Calculated properties

Ag2ZnTeI2 (P3m1) by r²SCAN => net magnetic moment μ 0.0 μB per atom